{"formula": "Sc₄TiN₄", "sg": "I4/m", "case": "(110) face, top layer half a plane of Ti, then ScN", "xc": "r2SCAN", "γ_surf [J m⁻²]": 2.2}
{"formula": "Mg15Si", "sg": "P-6m2", "case": "(0001) surface, ending in Mg3Si over 3 Mg", "xc": "r2SCAN", "work function [eV]": 3.8}
{"formula": "Ba₂ZnBi₂", "sg": "Ibam", "case": "Zn_Bi", "xc": "r2SCAN+rVV10 with HSE06 band edges", "ε(+/0) − Ev [eV]": 0.26, "Ec − ε(+/0) [eV]": 0.29, "ε(0/-) − Ev [eV]": 0.40, "Ec − ε(0/-) [eV]": 0.15}
{"formula": "Y₃MgRuIr₂Zn₂", "sg": "Amm2", "case": "(031) face, top layer Zn, then Y and, on the other side, top layer MgZn, then RuIr₂", "xc": "r2SCAN", "average surface energy [J m⁻²]": 1.37, "mean direction-averaged surface stress (tensile positive) [N/m]": 1.5}